{"formula": "chalcopyrite GaAs₀.₅Sb₀.₅", "case": "Ge_{As} center, 1 in 8", "xc": "DFT-PBEsol", "remark": "doubtful", "substitution energy [eV]": 0.9}